Calculated properties

Q: What does r2SCAN+rVV10//rev-vdW-DF2 give for splitting of cyclo[CH(SiCl₃)CHCHCHCH]* into cyclopentadienyl* and SiCl₃* on C54-type TiSi₂(111) with Si termination (remark: not checked against measurements; the surface itself rearranges)?
A: The reaction energy with each species adsorbed separately is -0.51 eV.

Q: What does rev-vdW-DF2//r2SCAN+rVV10 give for the reaction Br* + H* → HBr(g) (recombinative desorption) at two neighbouring top atoms (Si-Br and Si-H) on otherwise H-covered 4H-SiC(0001) (0.98 nm² cell) (remark: not checked against measurements)?
A: The ΔE_rxn (to separated products) is 4.11 eV.

Task: estimate the ωB97M-V//r2SCAN+rVV10 result for the reaction [C4H10O3P]* + Ru(chd)(CO)3 → [C4H10O3P]Ru(chd)(CO)2* + CO (Ru(chd)(CO)3 = tricarbonyl(1,3-cyclohexadiene)ruthenium) at a full inhibitor layer of butylphosphonic acid (bound by BuPO3H2 + OH* → PC4H10O3* + H2O; 0.7 per nm²) on methylated a-SiO₂ representing SiOCH, with surface densities of 2.8 nm⁻² for Si-CH₃ and 1.4 nm⁻² for OH (A = 1.45 nm² per cell) (remark: not checked against measurements; one patch of a glass that a learned potential made; the slab may have a lower form).
Answer: ΔE, separated reactants → adsorbed products 0.54 eV and ΔE, separated reactants → separated products 0.73 eV

Q: What does r2SCAN+rVV10//rev-vdW-DF2 give for the reaction Rh(EtCp)(cod)* + O* → Rh(cyclo[CCH2CH2CHCHCH2CH2CH])(EtCp)* + OH* on Rh(211) (cod: 1,5-cyclooctadiene) (remark: this method puts whole depositions too far uphill; the slab's lower magnetic state isn't used)?
A: The reaction energy with each species adsorbed separately is -0.49 eV.

Q: What does RPBE//rev-vdW-DF2 give for the elementary step H₂* → 2H* on Mo(110) with an O precoverage of 10.7 × 10¹⁴ atoms/cm² (in-plane cell area 1.12 nm²) (remark: not checked against measurements; the layer rearranges into a lower form than its reference; the layer has a lower arrangement that the search missed)?
A: The reaction energy with each species adsorbed separately is -0.63 eV.

Task: estimate the r2SCAN+rVV10//rev-vdW-DF2 result for the reaction CH2NH* → CH2N* + H* on Ru(10-15) (remark: not checked against measurements).
Answer: reaction energy with each species adsorbed separately -0.40 eV

Task: estimate the r2SCAN+rVV10//rev-vdW-DF2 result for the reaction cyclo[C(CH2CH3)(SiCl2)CHCHCHCH]* → cyclo[C(CH2CH3)(SiCl)CHCHCHCH]* + Cl* on Si-terminated CoSi2(111) (remark: not checked against measurements).
Answer: reaction energy with each species adsorbed separately 0.07 eV

Q: What does RPBE//rev-vdW-DF2 give for the surface reaction NH₃_ads + O_ads → NH₂_ads + OH_ads on Al-terminated RuAl(100) (remark: not checked against measurements)?
A: The reaction energy with each species adsorbed separately is -0.43 eV.

Q: What does RPBE//r2SCAN+rVV10 give for the etch step *Ir + *F → IrF(g) (the Ir is an adatom, and takes F from the terrace) on Ir(111) with a terrace F coverage of 1.0 nm⁻² (surface area of 1.02 nm² per cell) (remark: not checked against measurements; another form of the site takes a further ligand with no barrier; its electronic state is in doubt)?
A: The surface reaction energy before product desorption is -0.08 eV and the reaction energy to the adsorbed product in its most stable configuration found is -1.54 eV.

Q: What does RPBE//rev-vdW-DF2 give for the reaction SiH3CH3* → SiH2CH3* + H* on Cu(111) (remark: not checked against measurements)?
A: The reaction energy with each species adsorbed separately is -0.39 eV.

Task: estimate the rev-vdW-DF2 result for the reaction RhF4* → RhF3* + F* on Si-terminated MnP-type RhSi(011) (axes b < a < c) (remark: this method puts whole depositions too far uphill).
Answer: reaction energy with each species adsorbed separately -1.14 eV

Task: estimate the RPBE//r2SCAN+rVV10 result for the reaction Cl* + H* → HCl(g) (recombinative desorption) at the two atoms of one dimer (Ge-Cl and Ge-H) on otherwise bare Si(001)-(2×1) (A = 2.36 nm² per surface cell) (remark: not checked against measurements).
Answer: reaction energy ΔEr to the isolated products 1.32 eV, ΔE_rxn (adsorbed products, before desorption) 1.32 eV and E_des of the gaseous product 0.00 eV

Q: What does rev-vdW-DF2 give for SiCl₂SiCl₃* → SiCl₃* + SiCl₂* on Si-terminated PtSi(011) (lattice parameters b < a < c) (remark: not checked against measurements)?
A: The reaction energy with each species adsorbed separately is -0.57 eV.

Q: What does rev-vdW-DF2//r2SCAN+rVV10 give for the reaction SiH2* → Si* + H2(g) (elimination from an adsorbed fragment; the group's H leaves with one of its own H atoms) bridging the two atoms of one dimer (Si and Si) on otherwise H-covered Si(001)-2×1 (2.36 nm² cell) (remark: not checked against measurements)?
A: The reaction energy ΔEr to the isolated products is 1.45 eV, the ΔE_rxn (adsorbed products, before desorption) is 1.42 eV and the E_des of the gaseous product is 0.04 eV.

Q: What does r2SCAN+rVV10 give for the reaction C4H10O3P* + H2 → BuPO3H2 + H* at a full inhibitor layer of butylphosphonic acid (bound by BuPO3H2 + OH* → PC4H10O3* + H2O; 4.5 per nm²) on hydroxylated m-ZrO₂(1̄11) slab carrying 4.5 bridging OH per nm² (A = 1.33 nm² per cell) (remark: this method missed its lab check on layers' densities and losses; other bonds change too; the reference surface relaxed to a lower form)?
A: The ΔE, separated reactants → adsorbed products is 2.71 eV, the ΔE, separated reactants → separated products is 3.40 eV and the product desorption energy is 0.69 eV.

Q: What does r2SCAN+rVV10//rev-vdW-DF2 give for the reaction Cu(P(CH₃)₃)* → Cu* + P(CH₃)₃* on Al-terminated θ-CuAl₂(001) (remark: this method puts whole depositions too far uphill; the surface itself rearranges)?
A: The reaction energy with each species adsorbed separately is 0.49 eV.